rhombohedral Na2Li2Zn3S5 (#160), phosphorus substitutional on sulfur; the study of a defect (r2SCAN, against HSE06's band edges, with one trapped carrier's self-interaction removed); E_f(defect) at EF = (EV + EC)/2 for the most favorable chemical potentials: 0.39 eV; acceptor PL peak energy: 1.75 eV
BiTa6O10(AsO4)5 (P-4); r2SCAN+rVV10; volume: 12.3 Å³/atom
tetragonal Cu18Co4Te15 (#99); r²SCAN; volume: 20.6 Å³/atom
HfZrPd (P4/nmm); PBEsol; ΔEf: -0.47 eV/atom
orthorhombic Nb6I13F (#36); r2SCAN+rVV10; volume: 34.5 Å³/atom
Hf4ON (P21/c); r²SCAN; bulk modulus K: 187 GPa
TiTa6MoP8 (Cmm2); PBEsol; crystal density: 10.10 g/cm3; energy above the convex hull of competing phases: 6 meV atom⁻¹; electronic DOS g(EF): 0.06 per eV per atom
Ni3AuN (Pm-3m); PBEsol; volume: 10.8 Å³/atom
hexagonal K2MgAu9 (#187); r²SCAN; volume: 21.4 Å³/atom
orthorhombic W2Co5Ni (#38); r²SCAN; ΔEf: 0.06 eV/atom
orthorhombic Rb4CaY2HfO8 (#64); r2SCAN+rVV10; volume: 16.3 Å³/atom
trigonal Ti2CdN(0001) slab (#164), slab: large; RPBE; RPBE adsorption energy of CO: 0.12 eV
Fe2P-type Pt2Ge, compare: structure; LDA; LDA equilibrium volume: 14.92 Å³/atom; E_f (LDA): -0.368 eV/atom
tetragonal LaIr2Al9 (#141); r²SCAN; shear modulus of elasticity: 61 GPa; E-modulus: 156 GPa
trigonal Bi2Te3(0001) slab (#165); r2SCAN+rVV10; surface energy: 0.11 J m-2
BaSc2TiReRuGe (P4/nmm); r²SCAN; volume: 21.2 Å³/atom